CoFe in C2/m, (100) facet, 8.5 Å slab / PW91 / magnetic moment per atom 2.27 Bohr magnetons per atom
BiSbSnTe4 in R3m, 2D form, 1-layer slab / revTPSS (remark: doubtful) / VBM depth below vacuum 5.02 eV
spinel Y2CdSe4 in Fd-3m / r2SCAN+rVV10 (remark: doubtful: it includes the strain energy of another functional's geometry) / enthalpy of formation -1.78 eV/atom
LaPd2Al2 in P4/nmm / PBEsol / enthalpy of formation -0.84 eV/atom
MgNb2O9PbSr2 in P-3m1 / PBE / bulk modulus B_0 135 GPa
MgAl2 in P-3m1, neutral Mg interstitial, 24-atom cell, Al-rich / r²SCAN (remark: doubtful: it includes the strain energy of another functional's geometry) / ΔE_f 3.15 eV
CoCl2 in I-42d, Bi substituting for Co, 1 in 10 / revPBE (remark: doubtful: it includes the strain energy of another functional's geometry) / substitution energy E_sub 0.44 eV
B2 AlCo in Pm-3m, (110) facet, 6.0 Å slab / revPBE (remark: doubtful: it includes the strain energy of another functional's geometry) / surface energy 2.02 J m⁻²
I4SSb4Se3 in Pm, neutral Se-site vacancy (site 2 of 3), 24-atom supercell, referenced to the pure elements / PBE+D3(BJ) / ΔE_f 1.51 eV
α-quartz O2Si in P3221 / PBEsol / mass per unit volume 2.578 g cm⁻³ / mean distance to the closest neighbouring atom 1.621 angstrom / lattice parameter along the a axis 4.958 angstrom / c-axis length 5.452 angstrom / average distance between Si and its 4 nearest neighbours 1.623 angstrom [measured: density = 2.651 g/cm³ (low quartz (trigonal)), a = 4.9, c = 5.39 Å (α quartz, 298 K)]
NbS4W in Pm / PBE+D3(BJ) / enthalpy of formation -1.06 eV/atom
As2SSeBrCl in Pm / r2SCAN+D3(BJ)-ATM / enthalpy of formation -0.42 eV/atom
Hf4SSe6Te in P3m1 / PBE+D3(BJ) / calculated band gap 0.16 eV
B2Li2Na2O5 in P1 / MACE-MPA-0 (machine-learned potential) / bulk modulus B_0 56 GPa
B4Fe in Pnnm, (010) facet, 5.3 Å slab / r2SCAN+rVV10 (remark: doubtful: it includes the strain energy of another functional's geometry) / surface energy 4.09 J m⁻²
BaO6SnSrTi in F-43m, Sr-site La, 1/4 substitution / PBE+U (remark: doubtful) / net spin magnetization integrated over the cell 0.115 Bohr magnetons / largest single-site spin moment (m_max) 0.024 Bohr magnetons
AlO4V in I-4m2 / PET-OMat-S (machine-learned potential) / volume per atom 10.6 Å³/atom
CNZr2 in R-3m, N-site P, 1/7 substitution / PBEsol / lattice parameter along the a axis 3.300 angstrom / c-axis length 16.19 angstrom / average distance from the dopant site to its 6 nearest neighbors 2.464 angstrom / per-atom volume change ΔV/V_0 3.458 %
Cu2Ni in Immm, (001) facet, 11.2 Å slab / WC / calculated band gap 0.00 eV
CdPbSSe in P3m1, Cd-site Ag, 1/9 substitution / LDA / calculated largest spacing between adjacent energy levels near the Fermi level 0.426 eV / calculated energy of the lowest unoccupied state relative to the highest occupied state 0.000 eV
epsilon-NTi2 in P42/mnm, (001) facet, 6.0 Å slab / r²SCAN (remark: doubtful: it includes the strain energy of another functional's geometry) / surface energy 2.90 J m⁻²
zinc blende CoN / PW91 / electronic DOS in a window of about ±0.2 eV centered on the Fermi energy 0.752 states/eV per atom / average v_F 4.858 10⁵ m/s
Cu2Ni3Sn2 in C2/m / PBE / enthalpy of formation 0.07 eV/atom
SiGe in Cm, neutral Ge vacancy (site 2 of 5), 30-atom cell, Si-rich / PBEsol (remark: doubtful) / ΔE_f 2.24 eV